First-principles data

Calculations on an anatase TiO2 supercell of 8 formula units with 4 Ti replaced by In and 2 O vacancies (lowest-energy arrangement identified, zero stress, space group C2/m) with r2SCAN+rVV10 (remark: not checked against measurements; the anatase cell is partly reconstructed) yield a mean bond length of Ti of 1.835 Å, an effective coordination number of Ti of 4.1, a mean bond length of In of 2.170 Å and an effective coordination number of In of 5.9.
Calculations on anatase TiO2 with 1 Zr for Ti in 8 formula units ((001) film at 0% biaxial strain, space group P-42m) with r2SCAN+rVV10 (remark: not checked against measurements) yield a mean bond length of Ti of 1.949 Å, a shortest bond of Ti of 1.898 Å, an effective coordination number of Ti of 5.9, a largest displacement of Ti from its ideal site of 0.08 Å, a mean bond length of Zr of 2.060 Å and a shortest bond of Zr of 2.036 Å.
With r2SCAN+rVV10, we obtain for Zr-substituted rutile TiO2 (6 Zr_Ti per 8-f.u. cell) (single quasirandom supercell with Cm symmetry at zero stress) (remark: not checked against measurements) a mean bond length of Ti of 1.960 Å, a shortest bond of Ti of 1.870 Å, an effective coordination number of Ti of 5.5, a largest displacement of Ti from its ideal site of 0.18 Å, a mean bond length of Zr of 2.095 Å and a shortest bond of Zr of 2.060 Å.
With r2SCAN+rVV10, we obtain for rutile TiO2 with 2 Y for Ti and 2 Cl for O in 8 formula units (lowest arrangement found, stress-free, space group Imma) (remark: not checked against measurements) a mean bond length of Ti of 1.927 Å, a shortest bond of Ti of 1.802 Å, an effective coordination number of Ti of 4.9, a largest displacement of Ti from its ideal site of 0.52 Å, a mean bond length of Y of 2.254 Å and a shortest bond of Y of 2.212 Å.
Calculations on Bi-doped rutile TiO2 with 1 Bi replacing Ti and 1 interstitial H per 8 formula units (space group P1, fully optimized lattice, most stable atomic arrangement found) with r2SCAN+rVV10 (remark: not checked against measurements) yield a mean bond length of Ti of 1.932 Å, a shortest bond of Ti of 1.830 Å, an effective coordination number of Ti of 5.3, a largest displacement of Ti from its ideal site of 0.34 Å, a mean bond length of Bi of 2.275 Å and a shortest bond of Bi of 2.251 Å.
Calculations on rutile TiO2 with 4 interstitial H and 1 Ti vacancy in 8 formula units (space group P1, fully optimized lattice, most stable atomic arrangement found) with r2SCAN+rVV10 (remark: not checked against measurements) yield a mean bond length of Ti of 1.936 Å, a shortest bond of Ti of 1.759 Å, an effective coordination number of Ti of 5.5, a largest displacement of Ti from its ideal site of 0.22 Å, a largest displacement of O from its ideal site of 0.19 Å and a mean bond length of H of 0.990 Å.
With r2SCAN+rVV10, we obtain for anatase-phase TiO2 in which hafnium replaces 6 of the titanium atoms in 8 formula units (one SQS supercell relaxed to zero stress, C2/m symmetry) (remark: not checked against measurements) a mean bond length of Ti of 1.973 Å, a shortest bond of Ti of 1.937 Å, an effective coordination number of Ti of 5.9, a largest displacement of Ti from its ideal site of 0.05 Å, a mean bond length of Hf of 2.067 Å and a shortest bond of Hf of 2.025 Å.
Calculations on brookite TiO2 with 2 Al for Ti and 2 Cl for O in 8 formula units (lowest arrangement found, stress-free, space group P21) with r2SCAN+rVV10 (remark: not checked against measurements; the brookite cell's phonons weren't tested) yield a mean bond length of Ti of 1.948 Å, an effective coordination number of Ti of 5.4, a mean bond length of Al of 1.828 Å and an effective coordination number of Al of 4.2.